Simulation summary

HSE06 on r2SCAN geometries gives an O atom (neighbours Ga at 1.92 Å (which has 4 O), In at 2.19 Å (5 O), In at 2.23 Å (5 O), Zn at 2.23 Å (4 O); 3.85 Å from the defect) at an O vacancy (charge 0; the missing O was bonded to 2 Ga and 1 Zn; nearest metals Ga at 2.1 Å, Ga at 2.4 Å, Zn at 2.6 Å, In at 3.6 Å and In at 3.6 Å) in reduced-density amorphous InGaZnO4 (ρ = 4.75 g cm⁻³) (remark: such values missed their lab check; a learned potential made the glass) a ¹⁷O quadrupole coupling constant (C_Q) of 4.11 MHz and an asymmetry parameter of the nuclear quadrupole interaction of 0.46.